r2SCAN meta-GGA gives an In atom (neighbours O at 2.13, 2.17, 2.20, 2.20, 2.26 and 2.27 Å; nearest metal Zn at 3.18 Å; 4.9 Å from the defect) at an O vacancy holding one H (charge 0; as H on metal; the missing O was bonded to 3 In; nearest metals In at 2.0 Å, In at 2.2 Å, In at 2.4 Å, Zn at 3.4 Å and Zn at 3.5 Å) in amorphous multicomponent oxide with In, Ga and Zn cations in a mole ratio of 3:1:2 (remark: a learned potential made the glass; it may ionize in a larger cell; this form is never the stable one in HSE06) a site-projected s spin magnetisation (PAW sphere) of 0.003 electrons, a spin-up minus spin-down p occupancy of the atom's PAW sphere of 0.000 electrons and a l = 2 spin population in the atom's PAW augmentation sphere of 0.000 electrons.
ωB97M-V//PBE0-D3(BJ) predicts that the gas-phase reaction Ca(NEt2)2 → CaH(NEt2) + EtN=CHMe (remark: not checked against measurements; the saddle lies below the separated products) has a one-step enthalpy of the transition state relative to the reactants at 298 K of 86.4 kJ/mol, a one-step free-energy barrier, ΔG‡, at T = 298 K and p = 1 bar of 85 kJ/mol, a one-step free-energy barrier, ΔG‡, at T = 500 K and p = 1 bar of 84 kJ/mol and a one-step free-energy barrier, ΔG‡, at T = 700 K and p = 1 bar of 83 kJ/mol.
ωB97M-V//ωB97X-D3(BJ) gives the gas-phase dissociative ionization e⁻ + Htfac → CF3C(OH)CHC(O)CH2 + H⁺ + 2 e⁻ (parent molecule: trifluoroacetylacetone (enol)) a thermochemical reaction threshold ΔE(0 K) of 17.53 eV.
r2SCAN meta-GGA gives migration of the F interstitial in cubic diamond (C) (path: the lowest for long-range travel, charge -1) (remark: depends on the cell's size; a rival form or path lies close; it may have changed its form; this method missed its lab check) a migration energy at +1% strain under uniaxial stress along [110], most favorable orientation of 0.841 eV.
r2SCAN meta-GGA predicts that Ge-substituted InGaZnO4 (R3m, 25% of the Ga sublattice, 3.1×10²¹ cm⁻³) (non-SOC calculation, crystal with distinct Ga and Zn layers, ordered array of charge-neutral dopants, undoped lattice constants from r2SCAN) (remark: the same calculation in HSE06 missed its lab check) has a calculated doping-induced band gap change between the host-like band edges of -0.178 eV.
rev-vdW-DF2 predicts that the reaction Mo(N(CH3)2)2* → Mo(N(CH3)2)* + N(CH3)2* on Mo(321) has a Mo–N distance in the transition state, breaking bond of 2.56 Å, a magnitude of the TS imaginary frequency with the slab atoms held fixed of 144 cm^-1, a net atomic Bader charges summed over the adsorbate in the transition state of -0.73 e and a ΔZPE‡ (forward) of -0.01 eV.
HSE06 hybrid DFT predicts that F(i) in zinc-blende SiGe (ordered alloy, ground-state structure in each charge state) (remark: not checked against measurements) has a formation energy change ΔE_form at the VBM for defect charge -1 and a -1.5% hydrostatic change in cell volume of 49 meV, a formation energy change ΔE_form at the VBM for defect charge -1 and a +1.5% hydrostatic change in cell volume of -49 meV, a formation energy shift for q = -1 at E_F = E_V under -2% in-plane biaxial strain on (001), energetically preferred orientation of -10 meV, a formation energy shift for q = -1 at E_F = E_V under +2% in-plane biaxial strain on (001), energetically preferred orientation of -254 meV, a ΔE_form (-1% strain, uniaxial stress ∥ [110], q = -1, E_F at VBM, most stable orientation) of -61 meV and a ΔE_form (+1% strain, uniaxial stress ∥ [110], q = -1, E_F at VBM, most stable orientation) of -72 meV.
rev-vdW-DF2 predicts that the reaction Ru(Me-amd)2(CO)2(g) + 3 [AlH(CH3)2]2(g) → RuAl6(s) + 2 CH3CHNCH3(g) + CH2NH(g) + HCN(g) + 2 CO(g) + 3 H2(g) + 12 CH3(g) (Me-amd: N,N'-dimethylacetamidinate) (remark: this method missed its lab check, putting depositions too far uphill) has an electronic contribution to the reaction energy of 26.08 eV, a reaction Gibbs energy at 200 °C with all gaseous species at partial pressures of 1 bar of 13.19 eV, a reaction Gibbs energy at 300 °C with all gaseous species at partial pressures of 1 bar of 10.85 eV and a reaction Gibbs energy at 400 °C with all gaseous species at partial pressures of 1 bar of 8.54 eV.
harmonic transition-state theory on rev-vdW-DF2 gives the dissociation of NH2* into NH* and H* on the Si-terminated TiSi(210) surface (lattice parameters b < c < a) (remark: this method missed its lab check on barriers) a log10 k_f(200 °C) in s⁻¹ of 5.6, a log10 k_f(300 °C) in s⁻¹ of 6.9, a log10 k_f(400 °C) in s⁻¹ of 7.8 and a log10 of the site-normalized backward rate constant in s⁻¹ at unit coverages, 300 °C of 1.7.
HSE06-D3(BJ)//r²SCAN+rVV10 predicts that the reaction [C6H6N]* + Mo(C6H6)2 → [C6H6N]Mo(C6H6)* + C6H6 at a full inhibitor layer of aniline (bound by aniline + OH* → C6H6N* + H2O; 4.5 per nm²), less one molecule per cell, on a-Al2O3 slab with 7.2 surface OH per nm² (simulation cell cross-section 1.11 nm²) (remark: not checked against measurements; a structure isn't fully relaxed; from a constrained structure, not a true saddle; one patch of a glass that a learned potential made; the slab has a lower form; the true top may be higher) has a transition-state energy relative to the separated reactants of 1.98 eV.
r²SCAN+rVV10 on r²SCAN geometries gives an extra Ca atom in OSG (SiCOH) with a methyl group on every Si (E_F = (E_VBM + E_CBM)/2) (remark: not checked against measurements; the glass is a bond-switching model) a most stable charge state of 2 e.
LAK on r²SCAN geometries predicts that an O atom (bonded to 3 In and 1 Zn; 3.16 Å from the defect) at interstitial H (charge -1; as a hydroxyl; nearest metals Zn at 2.3 Å, In at 2.5 Å, In at 2.6 Å, In at 3.0 Å and Ga at 3.5 Å) in reduced-density amorphous InGaZnO4 (ρ = 5.53 g cm⁻³) (remark: such values missed their lab check; a learned potential made the glass; metals trap two of the electrons, and in HSE06 such forms are almost never as stable as charge +1; includes a lasting rearrangement of the glass) has a ¹⁷O NMR quadrupolar coupling parameter C_Q of 1.85 MHz.
r²SCAN-D4//ωB97X-D3(BJ) predicts that the vapor-phase conversion of TaBr5 to Ta(N(CH3)2)Br4 by ligand exchange with SiH3N(CH3)2 (byproduct SiH3Br) (remark: not checked against measurements) has an enthalpy change from reactants to products at 298 K of -36.2 kJ/mol.
PBE0-D3(BJ)//ωB97X-D3(BJ) gives the gas-phase oxidative addition Rh(acac) + CH4 → RhH(acac)(CH3) (acac: acetylacetonate) (remark: the same calculation in ωB97M-V missed its lab check on transition metals' reaction enthalpies; a ground state's spin is unsure) an enthalpy change from reactants to products at 298 K of -34.4 kJ/mol.
ωB97X-D3(BJ) gives the reactant complex of the gas-phase oxidative addition Rh(acac) + HI → RhH(acac)I (triplet; acac: acetylacetonate) a net charge of the first reactant fragment from Hirshfeld population analysis of -0.16 e and an α minus β electron population on the first reactant's atoms of 1.96.
PBE0-D3(BJ)/SMD//B3LYP-D4 predicts that the aqueous cleavage of the Si-O bond of Si(CH3)-O at a corner of the cage Si4O6, whose other corners bear H (a cluster model of a low-k organosilicate) by OH⁻ (3 additional explicit water molecules, 1 M etchant, associative mechanism) (remark: this method missed its lab check) has a Gibbs free energy barrier at 25 °C (largest rise from the reactants or any preceding minimum) of 55.3 kJ/mol and a log10 of the reaction rate per bond in 1/s from the Eyring equation at 25 °C with 1 M etchant of 3.1.
transition-state theory on HSE06-D3(BJ)//r²SCAN+rVV10 with a CCSD(T) cluster correction predicts that the etch step (*CH2)(*O)2SiF + HF(g) + H2O(g) → (*CH2)(*O)SiF2 + *OH + H2O(g) (HF breaking the Si-O back bond, with H2O as the proton's relay; CH2 in place of one of the site's O neighbours) on α-cristobalite SiO2(101) with 4.9 single silanols per nm² (1.63 nm² cell) (remark: r2SCAN+rVV10 missed its lab check on barriers; the products lie above the transition state) has a log10 of the rate constant in s⁻¹ for reaction from the adsorbed state at 25 °C of -15.9, a log10 of the rate constant in s⁻¹ for reaction from the adsorbed state at 250 °C of -4.5 and a log10 of the rate constant in s⁻¹ for reaction from the adsorbed state at 600 °C of 1.6.
r²SCAN+rVV10 on rescaled rev-vdW-DF2 geometries gives Cu in place of one Si atom in the top plane of the Si-terminated hexagonal MoSi2(10-11) surface (remark: the same calculation in rev-vdW-DF2 missed its lab check on pure metals) an E_sub (Cu replacing Si, solid Cu and Si as references) of 1.28 eV and an impurity segregation energy, E(this site) − E(same site type 4.5 Å deep) of 0.10 eV.
DFT-LDA predicts that wurtzite AlN with B on 8.33% of the cation sites ((0001) film at +2% biaxial strain, one quasi-random Al44B4N48 cell, single domain) (remark: not checked against measurements) has an e33 of 2.07 C/m2, an e31 of -0.53 C/m2, an e15 of -0.15 C/m2 and a substrate-clamped piezoelectric coefficient (e31,f) of -1.27 C/m2.
r²SCAN+rVV10 gives HfO2 in the monoclinic P21/c phase, Y substituting on 12.5% of cation sites and F on 6.25% of anion sites (0 GPa, Hf28Y4O60F4 quasirandom supercell, single configuration) a β angle of 99.3 degrees and a V per cation of 35.16 Å3.
r²SCAN with HSE06 band edges gives Y(Ba) in tetragonal TiBaO3 (μ_i = μ_i(pure element) for every species) (remark: the perfect host is probably unstable at 0 K; not checked against measurements) an energy of defect formation with the Fermi level at the gap centre of -1.98 eV and an energetically most favorable charge state, Fermi level halfway between VBM and CBM of 1 e.
rev-vdW-DF2//r²SCAN+rVV10 predicts that the reaction ZnCl2(NH3)* + NH3(g) → ZnCl2(NH3)2* at a top Zn atom (originally bonded to 3 O) on bare (10-10) surface of wurtzite ZnO (1.34 nm^2 surface supercell) (remark: not checked against measurements; a state may be metastable) has a ΔE of ligand uptake of -1.18 eV.
HSE06+D3(BJ)//r²SCAN+rVV10 predicts that a cluster of 4 Ru atoms on a MoSe2 monolayer (minimum-energy configuration found, non-reacted with the surface) (remark: the same calculation in r2SCAN+rVV10 missed its lab check; rests on an intact structure that is metastable against reacting with the surface) has a dissociation energy into adsorbed 2-atom and 2-atom clusters of 2.37 eV.
r2SCAN meta-GGA predicts that monolayer SnS in the SnS-type structure (in a form with the polar displacement along the diagonal, on its own relaxed lattice) (remark: not checked against measurements) has a relative energy (polar phase set to zero) of 43.77 meV per 4-atom cell.
r²SCAN+rVV10 predicts that wurtzite ZnO doped with 33.3% Mg on the cation sites ((0001) film, in-plane biaxial strain 0%, a single quasi-random Zn32Mg16O48 configuration) has an ECN(Zn) of 4.0, a d_mean(Zn), bond length of 1.971 Å, an ECN(Mg) of 4.0, a d_mean(Mg), bond length of 1.960 Å, an ECN(O) of 4.0 and a d_mean(O), bond length of 1.968 Å.
PBE0-D3(BJ)/SMD//B3LYP-D4 predicts that Si–Si bond cleavage in the SiGe cluster model SiH(GeH3)(SiH3)-SiH3 by F⁻ in aqueous solution (3 additional explicit water molecules, 1 M etchant, associative mechanism) (remark: this method missed its lab check; the change with temperature is unreliable) has a log10 of the reaction rate per bond in 1/s from the Eyring equation at 80 °C with 1 M etchant of -6.6.
r²SCAN+rVV10//rev-vdW-DF2 gives the surface reaction CH3CHC(O)CHCCHCHCH_ads → CH3CHC(O)CHCCHCHC_ads + H_ads on single-crystal Ru(0001) (remark: not checked against measurements) a reaction energy for separately adsorbed reactants and products of -0.39 eV.
ωB97M-V//ωB97X-D3(BJ) gives the gas-phase dissociation PhCF3⁺ → C7H4F3⁺ (SMILES FC(F)(F)c1[c]cccc1) + H (parent molecule: trifluoromethylbenzene) (remark: not checked against measurements) a ΔE of dissociation at 0 K of 4.01 eV.
HSE06 hybrid DFT gives Ti on Ge's site in rutile GeO2 in P42/mnm (in its lowest form at each charge) (remark: the supercell may bias an open shell's anisotropy; not checked against measurements) a formation energy change ΔE_form at the VBM for defect charge -1 and a -1.5% hydrostatic change in cell volume of 143 meV, a formation energy change ΔE_form at the VBM for defect charge -1 and a +1.5% hydrostatic change in cell volume of -136 meV, a formation enthalpy change of the defect in charge state -1 with -2% equibiaxial strain in the (001) plane, Fermi energy at the valence-band edge of 197 meV, a formation enthalpy change of the defect in charge state -1 with +2% equibiaxial strain in the (001) plane, Fermi energy at the valence-band edge of -122 meV, a ΔE_f (q = -1, E_F = E_VBM) at -1% strain under uniaxial stress along [100] of 29 meV and a ΔE_f (q = -1, E_F = E_VBM) at +1% strain under uniaxial stress along [100] of -16 meV.
rev-vdW-DF2 gives a Cp overlayer on the (111) face of platinum (cell cross-section 1.69 nm^2) a WF at 0.6 per nm² of 5.19 eV, a layer-averaged Bader charge of the adsorbates at a surface density of 0.6 nm⁻² of 0.14 e, a WF at 1.2 per nm² of 4.57 eV, a layer-averaged Bader charge of the adsorbates at a surface density of 1.2 nm⁻² of 0.09 e, a WF at 1.8 per nm² of 4.14 eV and a layer-averaged Bader charge of the adsorbates at a surface density of 1.8 nm⁻² of 0.02 e.
DFT-LDA predicts that Al–Gd co-doped polar o-phase Hf0.5Zr0.5O2 (Pca2_1) with Al on 6.25% and Gd on 6.25% of cation sites, compensated by vacancies on 3.12% of O sites (σ = 0, Hf14Zr14Al2Gd2O62 SQS (one configuration), monodomain, direction 1 = longest axis, direction 3 = +P defined from the fluorite structure) (remark: not checked against measurements; functionals disagree widely) has a d33,f of a substrate-clamped film along the c axis of -15.26 pm/V.
RPBE//r²SCAN+rVV10 gives the etch step *Ga + *AsH2 + HF(g) → *Ga-F + AsH3(g) (HF turning AsH2 into AsH3; once the site has reacted with 1 HF) on GaAs(110), with one OH on each top Ga and one H on each top As (1.35 nm^2 surface supercell) (remark: not checked against measurements; a higher saddle may lie on the way; a lower path may exist; a surface atom is also pulled from its site; the saddle covers only a later part of the step; the surface is metastable, as it has a lower form) an activation barrier relative to the adsorbed state of 1.34 eV and a transition-state energy relative to the separated reactants of 0.79 eV.